Simulation summary

Formula; Symmetry; Case; Functional; Remark; Result
clean Ru(0001); -; "reaction Hf(NMe2)4 → C8H23HfN4* + H* (by C-H scission; Hf(NMe2)4 = tetrakis(dimethylamido)hafnium) at a full inhibitor layer of benzotriazole (bound by benzotriazole → C6H5N3*; 1.9 per nm²), less one molecule per cell,, 1.57 nm² slab cell, gas phase at 10 Pa"; transition-state theory on r2SCAN+rVV10; "not checked against measurements; with estimated vibrations"; "log10 of the site-normalized net reaction rate in s⁻¹ at 150 °C, with competing channels neglected 4.1; log10 of the site-normalized net reaction rate in s⁻¹ at 250 °C, with competing channels neglected 4.1; log10 of the site-normalized net reaction rate in s⁻¹ at 350 °C, with competing channels neglected 4.0"
NH on the Mo/Si-terminated (110) surface of tetragonal MoSi₂; -; -; optB88-vdW//rev-vdW-DF2; the same calculation in rev-vdW-DF2 missed its lab check; formation energy with NH₃(g) and H₂(g) as reference states -0.93 eV
rearranged form of amorphous SiO2 with F; -; one impact of a neutral 35 eV Ar atom, incident along the normal, on a line that passes 0.56 Å from F 1.4 Å below the top and 0.92 Å from Si 2.3 Å below the top, slab at 0 K, depths below the host's highest atom, negative above it; r2SCAN molecular dynamics; "one trajectory, not a mean; a learned potential made the glass"; "projectile depth at 1 fs -1.81 Å; projectile depth at 6 fs -1.16 Å; projectile depth at 11 fs -0.52 Å; projectile depth at 16.5 fs 0.12 Å; projectile depth at 17.8 fs 0.25 Å; projectile depth at 24.5 fs 0.72 Å"
β-gallia; -; complex of the H interstitial and a Fe-on-Ga substitution, charge +1, spin 5/2, on the Ga site with 6 O at a mean 2.00 Å, about Cs symmetry, nucleus: Fe with 6 O at 1.92 to 2.16 Å, part of the defect and with the most spin; r2SCAN on HSE06 geometries; -; spin density integrated over the atom's Voronoi cell 4.181 electrons
clean Si(001)-2×1; -; band of the P-H stretch of PH2 bonded to Si (2 modes per cell) at the reacting site after the step PH3(g) → PH2* + H* (at the two atoms of one dimer (bare Si and bare Ge)), 2.4 nm² cell; r2SCAN+rVV10; the product may have lower forms; "⟨d⟩ of the stretching bonds 1.425 Å; longitudinal Cartesian force constant between the bonded atoms 19.3 eV/Å²"
single Co adatom on a clean TiN(111) slab terminated by Ti; -; no chemical reaction with the support; PBEsol; "the same calculation in r2SCAN+rVV10 missed its lab check; includes a change of the slab's own moment; the program warned about an electronic state; the slab's magnetism may be an artefact"; binding energy relative to the free atom (positive = bound) 5.19 eV
a rearranged form of amorphous Si3N4 with NH2 and NH, after adsorbing 1.7 HF per nm²; -; 1.16 nm² cell; r2SCAN+rVV10; "a rebuilt layer, which a real surface needn't reach; one patch of a glass that a learned potential made"; "mean net atomic charge (Bader) of added H with 1 N neighbors 0.39 e; mean H-N bond distance for added H coordinated to 1 N 1.010 Å"
amorphous InGaO_x (In/Ga = 3/1); -; "In atom (bonded to 6 O; 3.04 Å from the defect) at an O vacancy holding two H (charge +2; as one H on metal and a hydroxyl; the missing O was bonded to 1 In and 2 Ga; nearest metals Ga at 1.7 Å, Ga at 2.2 Å, In at 2.4 Å, In at 3.2 Å and Ga at 3.4 Å)"; HSE06 on r2SCAN geometries; "such values missed their lab check, which had only other elements; a learned potential made the glass; includes a lasting rearrangement of the glass"; ¹¹⁵In quadrupolar coupling constant C_Q -219 MHz
4H-SiC; P63mc; interstitial Cr, in the lowest form on its migration path; r2SCAN; "the supercell may bias an open shell's anisotropy; not checked against measurements"; "minimum principal component of the elastic dipole tensor for q = 0 (positive = expansive) 2.9 eV; second-largest principal component of the elastic dipole tensor for charge state 0 (positive if the defect expands the lattice) 15.1 eV; elastic dipole tensor, max. principal value (q = 0, > 0 for expansion) 15.1 eV"
reaction TiCpCl3(g) + 7/6 Si3H8(g) → TiSi2(s) + CpH(g) + 3/2 SiCl2(g) + 25/6 H2(g); -; -; ωB97M(2) with measured sublimation enthalpies and rev-vdW-DF2's formation energy of the solid; the same calculation in ωB97M-V missed its lab check; ΔH_rxn(298 K) 1.98 eV
the intermediate in the aqueous cleavage of the Ga-O bond of Ga(OH)2(H2O)-OSn(OH)3 (a cluster model of an oxide of In, Ga, Zn or Sn, such as IGZO or ITO) by HF; -; "3 further explicit waters, etchant at 1 mol/L, a path on which the metal first binds the new group; at this point: with the bond whole and a new group other than water on the metal"; ωB97M-V/SMD//B3LYP-D4; -; "Ga-O Wiberg bond order (bond to the leaving group) 0.52; intrinsic atomic orbital partial charge on the central gallium atom 1.45 e; IAO charge on the leaving O -0.83 e; Wiberg bond order of the new Ga–F bond 0.59"
H-covered silicon (001) surface with 2×1 periodicity, apart from the reaction site, containing one subsurface Sn atom just under the reaction site; -; reaction SiHCl3(g) → SiHCl2* + Cl* (dissociative adsorption) at the two atoms of one dimer (bare Si and bare Si), in-plane supercell area 2.36 nm²; rev-vdW-DF2//r2SCAN+rVV10; r2SCAN+rVV10 missed its lab check on barriers; "activation barrier relative to the adsorbed state 0.20 eV; energy of the transition state above the separated reactants -0.19 eV; ΔE‡_rev 2.06 eV; overall activation energy, largest rise from any state to a later one 0.20 eV"
In₂O₃ with an amorphous structure; -; "O atom (bonded to 4 In; 3.40 Å from the defect) at an O vacancy (charge 0; the missing O was bonded to 3 In; nearest metals In at 1.5 Å, In at 1.8 Å, In at 3.0 Å, In at 3.6 Å and In at 3.7 Å)"; HSE06 on r2SCAN geometries; "such values missed their lab check; a learned potential made the glass"; ¹⁷O quadrupole coupling C_Q (eQV_zz/h) -4.01 MHz
Cl atom loss on electron ionization of gaseous Zr(SiH₃)Cl₃ leaving a rearranged Zr(SiH₃)Cl₂⁺ cation and 2 free electrons; -; -; r2SCAN-D4//ωB97X-D3(BJ); not checked against measurements; thermodynamic threshold (T = 0 K) 12.20 eV
tetragonal zirconium oxide; -; Ga-on-Zr substitution; r2SCAN; -; "nearest-neighbour Ga–O distance, charge state +1 1.86 Å; magnitude of the Ga displacement from its lattice site for defect charge +1 0.42 Å; nearest-neighbour Ga–O distance, charge state -1 1.91 Å; magnitude of the Ga displacement from its lattice site for defect charge -1 0.00 Å"
unimolecular decomposition of isolated MgI⁺ to Mg and I⁺; -; -; ωB97M-V//ωB97X-D3(BJ); not checked against measurements; dissociation energy D_0 4.64 eV
disordered RuO2 layer on Ru(0001), with 3.8 OH per nm² (a model of ruthenium's native oxide); -; "reaction [C6H5N]H* + Hf(NMe2)4 → [C6H5N]Hf(NMe2)3* + HNMe2 (Hf(NMe2)4 = tetrakis(dimethylamido)hafnium) at a full inhibitor layer of aniline (bound by aniline + OH* → C6H6N* + H2O; 3.8 per nm²), 1.57 nm² cell, gas at 10 Pa"; transition-state theory on r2SCAN+rVV10; "not checked against measurements; a higher saddle may lie on the way; an unconfirmed saddle; one patch of a glass that a learned potential made; with estimated vibrations"; log10 of the pre-exponential factor for the reaction from the adsorbed state in s⁻¹ at 250 °C 10.0
monoclinic hafnium dioxide; -; C interstitial, μ_tot(q = 0) = 0 μB, μ_tot(q = -1) = 1 μB, q = 0 in a metastable atomic configuration; HSE06; "one charge is never the lowest (negative U); such values missed their lab check"; "lattice relaxation energy in charge state 0, starting from the relaxed structure of charge state -1 1.53 eV; Huang–Rhys S of the final charge state 0 after a vertical transition at the geometry of charge state -1 46; accepting-mode phonon energy ħΩ for charge state 0, along the 0/-1 configuration coordinate 30 meV; lattice relaxation energy in charge state -1, starting from the relaxed structure of charge state 0 1.49 eV; Huang–Rhys S of the final charge state -1 after a vertical transition at the geometry of charge state 0 39; accepting-mode phonon energy ħΩ for charge state -1, along the 0/-1 configuration coordinate 34 meV"
amorphous In-Ga-Zn oxide (In:Ga:Zn = 1:2:1); -; "11 non-hydroxyl O atoms (those within 4 Å of the defect) at interstitial H (charge -1; as a hydroxyl; nearest metals Ga at 2.4 Å, Zn at 2.5 Å, Zn at 2.5 Å, In at 2.6 Å and Ga at 2.8 Å)"; r2SCAN; "not checked against measurements; a learned potential made the glass; metals trap two of the electrons, and in HSE06 such forms are almost never as stable as charge +1; without the cell's charged background, about 0.2 eV higher per unit of positive charge"; initial-state contribution to the mean oxygen 1s binding-energy shift from the same atoms in the absence of the defect 0.00 eV
molybdenum; #229; isolated [111] nanowire with a diameter of 0.86 nm, made, periodic cell of 10 atoms, current parallel to the wire, at 300 K; r2SCAN; "not checked against measurements; magnetic here, unlike the bulk, perhaps spuriously; functionals differ widely on its moments; another spin state competes; the k-mesh may miscount a channel"; "ballistic conductance at E − E_F = -0.2 eV 9.01 G₀; ballistic conductance at E − E_F = -0.1 eV 9.33 G₀; ballistic conductance at E − E_F = +0.1 eV 11.5 G₀; ballistic conductance at E − E_F = +0.2 eV 13.0 G₀"
anatase TiO2 with 5 Zr for Ti in 8 formula units; -; one quasi-random cell, stress-free, space group P2, the ideal anatase cell's axes a ≤ b; r2SCAN+rVV10; "not checked against measurements; includes local shifts around the defects"; "average polar shift of Ti in the a direction 0.004 Å; mean polar displacement Δ_Ti along b 0.004 Å; mean Ti polar displacement along the c axis 0.000 Å; ionic polarisation (point-charge model, formal valences) 0.1 μC/cm2"
aluminium nitride; -; complex of an O-on-N substitution and a Mg-on-Al substitution, charge 0, atom: N with 3 Al at 1.84 to 1.85 Å and 1 Mg at 2.00 Å, 2.0 Å from the defect; HSE06 ΔSCF on r2SCAN geometries; such values missed their lab check; ΔE_B(N 1s) relative to the perfect crystal -0.69 eV
B2 LuAu; #221; relaxed using the r2SCAN functional; LAK + Boltzmann transport with a constant mean free path; the same calculation in r2SCAN missed its lab check; ordinary low-field Hall coefficient R_H at 295 K (negative for electrons) 0.725 ×10⁻¹⁰ m³/C
metallic rhodium; #225; W solute; RPBE on r2SCAN geometries; the same calculation in r2SCAN missed its lab check on differences between solutes; equilibrium activation energy for diffusion by the vacancy mechanism, relative to its most stable site 3.89 eV
Zn in place of Ga at the 180° domain wall on (10-10) in wurtzite GaN; -; the zigzag inversion boundary IDB*, charge -1, one defect per 99 Å² of wall; LDA on r2SCAN+rVV10 geometries; "not checked against measurements; uncorrected for its images' field, which can attract the wall"; "defect–domain-wall binding energy (positive = attractive) 0.057 eV; absolute energy difference between the two domains 0.000 eV"
zirconium trialuminide; #139; 0.2 at% Zr above stoichiometry, D0_23 (tI16) polymorph; r2SCAN + dilute-defect thermodynamics; this method missed its lab check on diffusion in compounds; "Q_eff for basal-plane diffusion via Al vacancies at 300 °C, E_f + E_m 2.17 eV; Q_eff for basal-plane diffusion via Zr vacancies at 300 °C, E_f + E_m 6.49 eV; effective activation energy for diffusion in the basal plane via the Zr antisite-vacancy pair at 300 °C (formation + migration) 2.35 eV; in-plane (basal) effective diffusion activation energy for interstitial Al at 300 °C, sum of formation and migration energies 3.31 eV; in-plane (basal) effective diffusion activation energy for interstitial Zr at 300 °C, sum of formation and migration energies 4.37 eV"
bare Ir(111); -; Ti atom (bonded to 4 Cl, and to 2 Ir of the surface) of intact adsorbed TiCl4, coverage 0.98 per nm²; r2SCAN ΔSCF on r2SCAN+rVV10 geometries; "its lab check passed, but had no case like this; its calibration, in a metal, may not carry over; less sure for a transition metal in a compound"; titanium 2p3/2 electron binding energy below the Fermi level after calibration against a single experimental peak 455.29 eV
CHCCO adsorbed on Cu(111); -; -; RPBE//rev-vdW-DF2; the same calculation in rev-vdW-DF2 missed its lab check; formation energy relative to CH₄(g), H₂O(g) and H₂(g) 6.71 eV
the reaction C2H2* → 2 CH* on Ni/Si-terminated NiSi(010) (axes b < a < c); -; -; r2SCAN+rVV10//rev-vdW-DF2; not checked against measurements; energy change of the surface reaction, each species adsorbed on its own -0.09 eV
amorphous In-Ga-Zn-O (In:Ga:Zn = 3:1:1); -; "Ga atom (bonded to 4 O; 3.31 Å from the defect) at an O vacancy holding one H (charge +1; as H on metal; the missing O was bonded to 1 In and 3 Zn; nearest metals In at 2.0 Å, Zn at 2.1 Å, Zn at 2.2 Å, Zn at 2.7 Å and Zn at 3.2 Å)"; HSE06 on r2SCAN geometries; "such values missed their lab check; a learned potential made the glass"; nuclear quadrupole coupling constant C_Q of ⁷¹Ga -24.9 MHz
single Ca atom on freestanding monolayer 1H-WS₂ with a V_W defect; -; -; r2SCAN+rVV10; "not checked against measurements; leaving the opening costs more"; penetration barrier through the sheet from the most stable site 1.94 eV
GaN (hexagonal, P63mc) with 6.25% Ge occupancy on the Ga site (2.7×10²¹ cm⁻³); -; neutral dopants in a periodic supercell, undoped r2SCAN lattice parameters, without SOC; LAK on r2SCAN geometries; not checked against measurements; calculated E_g (undoped host) 2.704 eV